At the SevenNet-0 (machine-learned potential) level, Ba<sub>4</sub>CuAuSi<sub>6</sub> [Fmm2] (remark: without LO-TO splitting) shows a highest zone-center phonon frequency of 321 cm⁻¹. According to DFT-r2SCAN, NbRu<sub>2</sub>Ni [P4/mmm] has a lattice constant a of 3.838 Å, a lattice constant c of 3.723 Å, a density of 10.71 g/cm³, a mean distance to the nearest neighbour of 2.674 Å, a shortest distance from Ru to its first shell of neighbours of 2.674 Å and a longest distance from Ru to its first shell of neighbours of 2.714 Å. According to DFT-PBEsol, SrMnZnAs [P4/nmm] has a transverse speed of sound in a polycrystal of 1.878 km/s and an elastic Debye temperature of 228.7 K. At the HSEsol level, Sr<sub>2</sub>CdZnO<sub>2</sub>S<sub>2</sub> [P3m1] shows a mean electron effective mass of 0.27 electron masses. According to PBEsol+D3, MgHg5S2Te4 [P3m1] has a volume of 29.5 Å³ per atom. At the DFT-PBEsol level, Ru<sub>3</sub>Si<sub>4</sub> [C2/m] shows a density of states within about 0.2 eV of the Fermi level of 0.370 states/eV per atom. At the MACE-MPA-0 (machine-learned potential) level, Zr2VW3 [P4/mmm] shows a lowest optical phonon at the zone centre (negative if imaginary) of 55.38 cm⁻¹. At the GLLB-SC level, SrPtF<sub>6</sub> [Fm-3m] shows a calculated band gap of 4.56 eV. At the DFT-PBEsol level, Au5In [P2/m] shows a lowest optical phonon at the zone centre (negative if imaginary) of 56.77 cm⁻¹. At the DFT-HSE06 level, LuScB<sub>2</sub>O<sub>6</sub> [R-3] shows a calculated band gap of 6.59 eV. According to revTPSS, CaZr2Mo [P4/mmm] has a calculated band gap of 0.00 eV. According to DFT-HSE06, Sc<sub>4</sub>RhAg<sub>3</sub> [P4/mmm] has a calculated band gap of 0.00 eV. According to DFT-r2SCAN, CoNi<sub>2</sub>Si<sub>4</sub> [R-3m] (on the lattice of CoNi2Ge4) has a density of states within about 0.2 eV of the Fermi level of 0.427 states/eV per atom. According to MACE-MPA-0 (machine-learned potential), UNi2P2 [P4/nmm] has a lowest optical phonon at the zone centre (negative if imaginary) of 56.07 cm⁻¹. According to DFT-HSE06, SrAuSi2 [Cmcm] has a volume of 21.1 Å³ per atom. According to rVV10, C<sub>7</sub>H<sub>6</sub>N<sub>2</sub>S<sub>8</sub> [C2] has a lowest optical phonon at the zone centre (negative if imaginary) of 34.18 cm⁻¹.